Task: estimate the DFT-r2SCAN result for lithium copper gallium sulfide (LiCu2GaS4) in I-4, #82.
Answer: modulus of rigidity 12 GPa and elastic modulus (E) 34 GPa

Q: What does DFT-r2SCAN give for aluminum silicide (AlSi2) in I41/amd, #141?
A: The signed spin polarisation of the current (majority +, minority −) is 0.00 %, the smallest principal value of the plasma frequency tensor is 2.46 eV, the intraband plasma frequency maximised over crystal directions is 5.30 eV, the ρλ product is 20.6 10⁻¹⁶ Ω m², the ρλ along the best axis is 15.5 10⁻¹⁶ Ω m² and the resistivity scaling figure of merit ρ_0 × λ (worst axis) is 60.8 10⁻¹⁶ Ω m².

Task: estimate the r2SCAN+rVV10, from the Fermi surface result for KBa3Hf2Nb2O12 in P4/mmm, #123.
Answer: average plasma frequency 2.07 eV

Task: estimate the optB86b-vdW result for copper silicide (CuSi2) in Cmce, #64.
Answer: formation energy 0.19 eV atom⁻¹